DFT results

Calculations on ThMg2Si2 [P4/mmm] with r²SCAN yield a compression modulus of 85 GPa.
Calculations on lutetium hafnium gallium nitride (Lu₂Hf₄Ga₃N₃) [Cmcm] with r²SCAN yield a compression modulus of 144 GPa.
Calculations on Ti2MoB2 [P4/mbm] with r²SCAN yield a compression modulus of 228 GPa.
Calculations on tantalum tungsten carbide (Ta₃WC₃) [R3m] with r²SCAN yield a compression modulus of 314 GPa.
Calculations on Zr2Si [I4/mcm] with r²SCAN yield a compression modulus of 132 GPa.
With r²SCAN, we obtain for Zn₃SiO₄(O₂) [C222₁] a compression modulus of 110 GPa.
Calculations on ScTaNi₂Al₂ intermetallic [Cmc2₁] with r²SCAN yield a compression modulus of 154 GPa.
Calculations on RuPtBe₂ intermetallic [Fm3̄m] with r²SCAN yield a compression modulus of 235 GPa.